r2SCAN+rVV10 predicts that TiCuTlTe3 [P2_1/m, monoclinic] has an n-type DOS effective mass of 2.3 mₑ, an effective conduction band density of states (300 K) of 8.7e+19 per cm³, an energy of the next conduction band above the lowest one of 0.04 eV, an effective hole mass of 0.53 mₑ, a mh* (DOS) of 1.6 mₑ and a valence-band effective DOS at room temperature of 5.1e+19 per cm³. r²SCAN gives TaVMn [Imma] a calculated bandgap of 0.00 eV. r²SCAN predicts that Al2Hf [Fd-3m, cubic] has a shear modulus G of 107 GPa, a tensile modulus of 250 GPa, a Poisson's ratio σ of 0.17, a calculated density of 7.52 g/cm^3, a bulk modulus B of 128 GPa and an AU of 0.03. In experiments on Al2Hf (P63/mmc), the density is 7.532 g/cm³ (X-ray). r²SCAN predicts that Ta2V2Mo3 [C2/m] has a maximum ρλ over the transport axes of 8.94 ×10⁻¹⁶ Ω m². r²SCAN predicts that OsCs2F6 [P-3m1, trigonal] has a calculated smallest valence-to-conduction band separation at the same k-point of 0.76 eV and a calculated energy gap including spin-orbit interaction of 0.76 eV. r2SCAN shifted to the HSE06 gap gives KSrBe2B2O6F [P6_3/m, hexagonal] an optical absorption edge at 1 μm⁻¹ (direct transitions only) of 7.32 eV, a calculated absorption onset energy minus bandgap of 0.58 eV, an optical absorption edge at 10 μm⁻¹ (direct transitions only) of 8.70 eV, a direct absorption coefficient at 589 nm of 0.00 per μm and a photovoltaic efficiency limit of a 0.5 μm film from direct optical transitions of 0.0 %. r²SCAN gives ZnPt5Fe4 [P4/mmm, tetragonal] a shear modulus G of 85.7 GPa, a tensile modulus of 227 GPa, a Poisson's ratio σ of 0.32, a calculated density of 15 g/cm^3, a bulk modulus B of 214 GPa and an AU of 0.62. r²SCAN predicts that Al2Ni15La2 [R-3m, rhombohedral] has an Al 3p orbital occupancy per atom of 2.4 and a barycentre of the filled part of the Al 3p band referenced to the Fermi energy of -4.51 eV.